Computed values

At the r2SCAN with independent particles and HSE06's gap, at long wavelengths level, ZnGa4Se5 (P-3m1) shows a long-wave birefringence by independent particles of 0.008 and a long-wave refractive index by independent particles of 2.69.

As measured, BaTiO3 (P4mm) has a size of the birefringence of 0.056 (single crystal, at 546 nm, 298 K) and a refractive index of 2.4 (perovskite). At the r2SCAN+rVV10 with independent particles and HSE06's gap, at long wavelengths level, tetragonal BaTiO3 (P4mm) shows a long-wave birefringence by independent particles of 0.043 and a long-wave refractive index by independent particles of 2.25.

At the r2SCAN+U+rVV10 with independent particles and r2SCAN+U+rVV10's gap, at long wavelengths level, CuLuO3 (P-1) shows a long-wave birefringence by independent particles of 0.986 and a long-wave refractive index by independent particles of 3.22.

At the r2SCAN with independent particles and HSE06's gap, at long wavelengths level, Si3O2F6 (C2/c) shows a long-wave birefringence by independent particles of 0.269 and a long-wave refractive index by independent particles of 1.47.

According to r2SCAN with independent particles and G0W0's gap, at long wavelengths, BeMg2P2 (P63/mmc) has a long-wave birefringence by independent particles of 0.082 and a long-wave refractive index by independent particles of 2.54.

According to r2SCAN with independent particles and HSE06's gap, at long wavelengths, NbLuO3 (Amm2) has a long-wave birefringence by independent particles of 0.670 and a long-wave refractive index by independent particles of 2.59.

According to r2SCAN with independent particles and HSE06's gap, at long wavelengths, CdCu2GeO4 (P2/m) has a long-wave birefringence by independent particles of 0.196 and a long-wave refractive index by independent particles of 2.18.

As measured, AlSb (F-43m) has a refractive index of 3.18. According to r2SCAN with independent particles and G0W0's gap, at long wavelengths, zinc-blende aluminum antimonide has a long-wave birefringence by independent particles of 0.000 and a long-wave refractive index by independent particles of 3.09.

At the r2SCAN+rVV10 with independent particles and HSE06's gap, at long wavelengths level, Sn2Sr4Se9 (Pbam) shows a long-wave birefringence by independent particles of 0.255 and a long-wave refractive index by independent particles of 2.64.

At the r2SCAN+U with independent particles and r2SCAN+U's gap, at long wavelengths level, CuYO3 (Pnma) shows a long-wave birefringence by independent particles of 0.492 and a long-wave refractive index by independent particles of 3.04.

At the r2SCAN with independent particles and HSE06's gap, at long wavelengths level, silver tungstate (Ag2WO4) (Pnnm) shows a long-wave birefringence by independent particles of 0.087 and a long-wave refractive index by independent particles of 2.18.

At the r2SCAN+rVV10 with independent particles and HSE06's gap, at long wavelengths level, Nb2MgO4 (Pmma) shows a long-wave birefringence by independent particles of 0.981 and a long-wave refractive index by independent particles of 2.80.